DFT results

At the DFT (r2SCAN) level, NiFeSi (Pnma) shows a largest atomic moment of 2.32 μB, a magnetisation of 0.00 T, a size of the spin polarisation at Fermi level of 0.00 % and a lead of parallel spins over the best other order of -17 meV per magnetic atom. At the DFT (r2SCAN) level, CeLiRbO₃ (Cmcm) shows a volume of 16.4 Å³ per atom. At the r2SCAN+U level, Sr8Y3Cu8GaNb4O32 (Imm2) shows a density of 5.86 g/cm³ and an energy above competing phases of 34 meV/atom. At the DFT (r2SCAN) level, a (101̄4)-oriented surface of O3-VNaO₂ shows a surface energy of 0.92 J/m². At the a hydrogen-like model (on r2SCAN's band mass) level, Mgᵢ in Al₂YN₃ (Cmc2₁) (remark: a hydrogen-like estimate) shows a defect's donor level, below the conduction-band bottom of 0.05 eV and a defect's deepest level, from the nearer band edge of 0.21 eV. At the DFT (r2SCAN) level, La3Cd (Pm-3m) shows a formation energy of -0.16 eV per atom. At the r2SCAN+rVV10 level, La5IrAu2 (Pbam) shows a formation energy of -0.69 eV per atom. At the evGW0 from r2SCAN level, Sn₃GeO₈ (Immm) shows a least direct gap by evGW0 of 3.56 eV. According to r2SCAN+rVV10, the (010) surface of BaAl2Te2Se2 (Cccm) has a surface energy of 0.41 J/m². According to DFT (r2SCAN), NbMo (Pm-3m) has a formation energy of -0.13 eV per atom. According to r2SCAN+rVV10, GdZnAlGe2 (P3m1) has a calculated band gap of 0.00 eV. According to PBE0, Hf₈Zn₇SrF₄₈ (R3̄) (nonmagnetic calculation) has a density of 4.61 g/cm³. According to DFT (r2SCAN), a (114)-oriented surface of Fe₄U₃Ge₄ (Immm) has a surface energy of 1.46 J/m². According to r2SCAN+rVV10, V_Cu⁰ in GaInCuAgTe₄ (I4̄) has a change of the net moment by a vacancy of 0.00 μB. At the r2SCAN+U+rVV10 level, Cs3Mo2Cl9 (P63/mmc) shows a formation energy of -1.82 eV per atom. At the DFT (r2SCAN) level, the (010) surface of Tl2TeS3 (Pnma) shows a surface energy of 0.14 J/m². At the DFT (r2SCAN) level, CuLa₃SiS₇ (P6₃) shows a volume of 22.6 Å³ per atom. According to r2SCAN+U, Sr2BiV3O11 (P-1) has a shear modulus of 30 GPa and a Young's modulus of 79 GPa. According to DFT (r2SCAN), PdCs₂As₂ (Cmcm) has a density of 5.04 g/cm³, an energy above competing phases of -79 meV/atom and a cohesive energy of 2.89 eV/atom. At the HSE06, as a correction to r2SCAN+rVV10 level, the (10-14) surface of SrZn(CO3)2 (R-3) shows an ionisation energy by HSE06 at the most stable face of 7.30 eV and an electron affinity by HSE06 of 1.17 eV. According to DFT (r2SCAN), Nd3Zn4Si4 (Immm) (remark: 4f moments left out) has a magnetic moment of 0.00 μB per atom. At the DFT (r2SCAN) level, orthorhombic GaAgS₂ shows a density of 4.64 g/cm³, an energy above competing phases of -68 meV/atom and a cohesive energy of 3.52 eV/atom. Measurements on GaAgS2 (I-42d) find a density of 4.58 g/cm³. At the r2SCAN+rVV10 level, a (101)-oriented surface of CuSr₃Ge₂ (Pnma) shows a work function of 2.35 eV. According to DFT (r2SCAN), a (112̄1)-oriented surface of Cu₁₈MgSr₁₇P₁₈ (P3̄m1) has a surface energy of 0.96 J/m². According to hybrid DFT (HSE06), NaGeSbTe₃ (P3m1) has a calculated least direct gap of 1.35 eV and a calculated band gap with spin-orbit coupling of 0.79 eV. At the DFT (r2SCAN) level, the (112) surface of Tl24MgZn7Cl40 (I-4m2) shows a surface energy of 0.15 J/m². At the DFT (r2SCAN) level, PbLu2O2 (I4/mmm) shows a shear modulus of 33 GPa and a Young's modulus of 86 GPa. At the DFT (r2SCAN) level, LuLi₃Br₆ (C2) shows a volume of 26.1 Å³ per atom. According to DFT (r2SCAN), the (11-2) surface of Nb5Mo5Si6 (Cm) has a surface energy of 2.52 J/m². At the hybrid DFT (HSE06) level, SnCdAg₂SeS₃ (Cm) shows a calculated band gap of 1.12 eV. At the hybrid DFT (HSE06) level, ZnCN2 (R-3m) shows a calculated least direct gap of 4.81 eV. According to r2SCANh, CuZn2InSe4 (I-42m) has a calculated least direct gap of 1.38 eV, a density of 5.50 g/cm³ and an energy above competing phases of 5 meV/atom.